First-principles data

| Formula | Case | Theory | Remark | Result |
|---|---|---|---|---|
| amorphous In-Ga-Zn oxide (In:Ga:Zn = 1:2:1) | Ga atom (bonded to 4 O at 1.79 to 1.90 Å) (the lower in coupling of 2 such), defect-free, quenched sample 1 | r²SCAN with semicore states | such values missed their lab check; a learned potential made the glass; the sign means little, as η is near 1 | NQCC C_Q for Ga-71 19.3 MHz |
| amorphous In-Ga oxide (In:Ga = 1:1) | Ga atom (bonded to 5 O; 3.74 Å from the defect) at an O vacancy holding one H (charge -1; as H on metal; the missing O was bonded to 3 In and 1 Ga; nearest metals Ga at 1.7 Å, In at 1.8 Å, In at 2.5 Å, Ga at 3.6 Å and Ga at 3.7 Å) | LAK on r²SCAN geometries | such values missed their lab check; a learned potential made the glass; metals trap two of the electrons, and in HSE06 such forms are almost never as stable as charge +1 | NQCC C_Q for Ga-71 12.7 MHz |
| InGaZnO4 (amorphous) | Ga atom (bonded to 4 O; 3.28 Å from the defect) at interstitial H (charge -1; as H on metal; nearest metals Zn at 1.6 Å, Zn at 1.7 Å, In at 3.2 Å, In at 3.2 Å and Ga at 3.3 Å) | r2SCAN | such values missed their lab check; a learned potential made the glass; usually not the lowest form at this charge | NQCC C_Q for Ga-71 -11.2 MHz; asymmetry parameter of the nuclear quadrupole interaction 0.59 |
| amorphous phase of In-Ga-Zn-O with 2:1:1 cation stoichiometry | Ga atom (bonded to 5 O; to 4 O without the defect; 3.75 Å from the defect) at an O vacancy (charge +2; the missing O was bonded to 2 In and 1 Ga; nearest metals In at 2.2 Å, Ga at 2.9 Å, Zn at 3.2 Å, In at 3.4 Å and Ga at 3.8 Å) | r2SCAN | such values missed their lab check; a learned potential made the glass; the sign means little, as η is near 1 | NQCC C_Q for Ga-71 -16.2 MHz; asymmetry parameter of the nuclear quadrupole interaction 0.90 |
| amorphous phase of In-Ga-Zn-O with 1:3:2 cation stoichiometry | Ga atom (bonded to 5 O; to 4 O without the defect; 3.47 Å from the defect) at an O vacancy holding one H (charge -1; as H on metal; the missing O was bonded to 2 In, 1 Ga and 1 Zn; nearest metals In at 2.0 Å, In at 2.2 Å, Ga at 2.2 Å, Zn at 2.3 Å and Ga at 3.5 Å) | r2SCAN | such values missed their lab check; a learned potential made the glass; metals trap two of the electrons, and in HSE06 such forms are almost never as stable as charge +1 | NQCC C_Q for Ga-71 4.2 MHz; asymmetry parameter of the nuclear quadrupole interaction 0.63 |
| amorphous phase of In-Ga-Zn-O with 3:1:1 cation stoichiometry | Ga atom (bonded to 4 O; to 5 O without the defect; 2.51 Å from the defect) at an O vacancy (charge +2; the missing O was bonded to 2 In, 1 Ga and 1 Zn; nearest metals Zn at 2.1 Å, In at 2.4 Å, Ga at 2.5 Å, In at 2.7 Å and Zn at 3.3 Å) | r2SCAN | such values missed their lab check; a learned potential made the glass; includes a lasting rearrangement of the glass | NQCC C_Q for Ga-71 16.3 MHz; asymmetry parameter of the nuclear quadrupole interaction 0.33 |
| amorphous phase of In-Ga-Zn-O with 1:1:2 cation stoichiometry | Ga atom (neighbours O at 1.83, 1.84 and 1.92 Å; H at 1.60 Å; nearest metal Ga at 2.97 Å; 1.6 Å from the defect) at an O vacancy holding one H (charge +1; as H on metal; the missing O was bonded to 1 In, 1 Ga and 1 Zn; nearest metals Ga at 1.6 Å, In at 2.1 Å, Zn at 2.4 Å, Zn at 3.2 Å and Zn at 3.3 Å) | HSE06 on r²SCAN geometries | such values missed their lab check; a learned potential made the glass | NQCC C_Q for Ga-71 18.7 MHz; asymmetry parameter of the nuclear quadrupole interaction 0.55 |
| amorphous phase of In-Ga-Zn-O with 1:3:6 cation stoichiometry | Ga atom (bonded to 5 O; 3.16 Å from the defect) at interstitial H (charge -1; as a hydroxyl; nearest metals Ga at 2.4 Å, Zn at 2.5 Å, Zn at 2.6 Å, Zn at 2.7 Å and Ga at 2.9 Å) | LAK on r²SCAN geometries | such values missed their lab check; a learned potential made the glass; metals trap two of the electrons, and in HSE06 such forms are almost never as stable as charge +1; includes a lasting rearrangement of the glass | NQCC C_Q for Ga-71 17.1 MHz |
| Ga2O3 (amorphous) | Ga atom (bonded to 5 O at 1.85 to 2.15 Å) (the lower in coupling of 2 such), defect-free quenched configuration #2 | r²SCAN with semicore states | such values missed their lab check; a learned potential made the glass | NQCC C_Q for Ga-71 -22.9 MHz |
| amorphous In-Ga-Zn oxide (In:Ga:Zn = 3:1:2) | Ga atom (bonded to 4 O at 1.82 to 1.88 Å), defect-free, quenched sample 4 | r²SCAN with semicore states | such values missed their lab check; a learned potential made the glass | NQCC C_Q for Ga-71 -14.9 MHz |
| amorphous phase of In-Ga-Zn-O with 2:1:2 cation stoichiometry | Ga atom (with a share of the trapped electrons; neighbours O at 1.86, 1.87 and 1.96 Å; nearest metal Zn at 2.47 Å; 4.33 Å from the defect) at an O vacancy holding one H (charge -1; as H on metal; the missing O was bonded to 2 In and 2 Zn; nearest metals Zn at 2.0 Å, In at 2.1 Å, In at 2.3 Å, Zn at 2.4 Å and Ga at 2.7 Å) | LAK on r²SCAN geometries | such values missed their lab check; a learned potential made the glass; it may ionize in a larger cell; metals trap two of the electrons, and in HSE06 such forms are almost never as stable as charge +1 | NQCC C_Q for Ga-71 -28.4 MHz; asymmetry parameter of the nuclear quadrupole interaction 0.68 |
| amorphous In-Ga-O with In:Ga = 3:1 | Ga atom (neighbours O at 1.94, 1.95, 1.95 and 1.98 Å; H at 1.66 Å; nearest metal In at 2.96 Å; 1.66 Å from the defect) at an O vacancy holding two H (charge 0; as two H on metals; the missing O was bonded to 2 In and 2 Ga; nearest metals Ga at 2.1 Å, In at 2.1 Å, Ga at 2.2 Å, In at 2.5 Å and Ga at 3.3 Å) | LAK on r²SCAN geometries | such values missed their lab check; a learned potential made the glass | NQCC C_Q for Ga-71 22.7 MHz; asymmetry parameter of the nuclear quadrupole interaction 0.34 |